DFT results

Fe3SSe2 (P63/mmc) was studied in PBE, where its magnetic moment equals 1.2 μB/atom.
Fe2Pd5Cu3B2 (F-43m) was studied in PBE, where its magnetic moment equals 0.4 μB/atom.